Calculations on a neutral Zr vacancy in Sc2ZrAlC in P4/mmm (30-atom cell) with rMS-RPBEl yield an average DOS within approximately ±0.4 eV of the Fermi level of 0.358 states/eV per atom.
Calculations on Y3Cu2Ag in P4/mmm with WC yield an average DOS within approximately ±0.4 eV of the Fermi level of 0.734 states/eV per atom.
With HSE06, we obtain for YIr₆Ge₃Si in P-6m2, no. 187 an average DOS within approximately ±0.4 eV of the Fermi level of 0.244 states/eV per atom.
Calculations on a neutral yttrium antisite on the iridium site in Y₂Ir₃Ga in P6₃/mmc, no. 194 (calculated in a cell of 36 atoms) with HSE06 yield an average DOS within approximately ±0.4 eV of the Fermi level of 0.463 states/eV per atom.
Calculations on HfZr₄C₄ in I4/m, no. 87 with HSE06 yield an average DOS within approximately ±0.4 eV of the Fermi level of 0.224 states/eV per atom.
With r²SCAN+D3(BJ), we obtain for Bi substituting for Mo (site 2 of 2) in TaMo3Se8 in Imm2 (1 in 6) an average DOS within approximately ±0.4 eV of the Fermi level of 0.448 states/eV per atom.
With BLYP, we obtain for rhodium-site platinum (site 1 of 3) in Sc₂Ir₃Rh₃B₄ in P2/m, no. 10 (1 out of 6) an average DOS within approximately ±0.4 eV of the Fermi level of 0.415 states/eV per atom.
Calculations on Sn substituting for As in In2GaP2As in P-3m1 (1 in 4) with PBEsol+D3(BJ) yield an average DOS within approximately ±0.4 eV of the Fermi level of 0.423 states/eV per atom.
Calculations on yttrium-site barium in LaYP₂ in P4/mmm, no. 123 (1 out of 8) with r2SCAN yield an average DOS within approximately ±0.4 eV of the Fermi level of 0.339 states/eV per atom.
Calculations on molybdenum-site rhenium in MoNi₅ in F-43m, no. 216 (1 out of 4) with LDA yield an average DOS within approximately ±0.4 eV of the Fermi level of 1.069 states/eV per atom.
With HSE12s+SOC, we obtain for LaAl2Si2 in Fmmm an average DOS within approximately ±0.4 eV of the Fermi level of 0.457 states/eV per atom.
With r²SCAN+SOC, we obtain for tin-site indium (site 2 of 2) in CuGaSn₂O₆ in R3, no. 146 (1 out of 8) an average DOS within approximately ±0.4 eV of the Fermi level of 0.546 states/eV per atom.
With HSE06, we obtain for a neutral Ge-on-Co antisite (6-fold site) in Ti4Co7Ge3Si3 in R3m (34-atom cell) an average DOS within approximately ±0.4 eV of the Fermi level of 0.461 states/eV per atom.
Calculations on YbCo₂Si₂ in Fmmm, no. 69 with PBEsol (remark: doubtful) yield an average DOS within approximately ±0.4 eV of the Fermi level of 2.335 states/eV per atom.
Calculations on zirconium-site tungsten in zirconium monosulfide in P4/nmm, no. 129 (12.5% W-doped) with vdW-DF3-opt1 yield an average DOS within approximately ±0.4 eV of the Fermi level of 0.460 states/eV per atom.
With HSE06, we obtain for Ga substituting for Sn in Pd6SnBi2 in Cm (1 in 4) an average DOS within approximately ±0.4 eV of the Fermi level of 0.275 states/eV per atom.